Simulation summary

NiVO4 (C2/m), +3% uniaxial strain along [010], other dimensions held
functional: r2SCAN
net spin moment: 0.2 Bohr magnetons per atom

orthorhombic In₂Ga₂Te₃S (Cmcm)
functional: HSE12s
remark: doubtful: it includes the strain energy of another functional's geometry
ΔE relative to the Fmm2 configuration: 3.536 meV per atom

monoclinic BaCuBiS₃ (P2₁/m), uniaxial strain ε = +1.5% along [010]
functional: PBEsol
strain energy per atom: 1.367 meV per atom
uniaxial stress σ (positive in tension): 1.240 GPa

monoclinic GaBiS (C2/m), +0.5% (100) biaxial strain
functional: HSE06+D3
a-axis lattice constant: 12.23 Å
lattice parameter b: 3.902 Å
unit cell dimension c: 7.562 Å
mass density: 6.147 g/cm^3
average nearest-neighbor distance ⟨dNN⟩: 2.468 Å
minimum first-shell coordination distance d_min of Bi: 2.691 Å

tetragonal WCo₃Al₂ (P4/mmm)
functional: TM
heat of formation: -0.4 eV atom⁻¹

monoclinic Pb₂LaTaO₆ (C2/m)
functional: PBEsol
calculated lowest direct band-gap energy E_dir: 1.882 eV

trigonal Hg₂PbS₃ (P3̄m1)
functional: MACE-MPA-0 (machine-learned potential)
remark: without LO-TO splitting
highest Γ-point phonon frequency: 221 cm-1

tetragonal calcium titanate, uniaxial strain ε = -0.75% along [110]
functional: GW (G₀W₀@HSE06)
calculated lowest direct band-gap energy E_dir: 4.433 eV
expt.: unstrained CaTiO3 (orthorhombic perovskite, Pnma): smallest direct gap = 3.5 eV (Gamma-Gamma, approximate)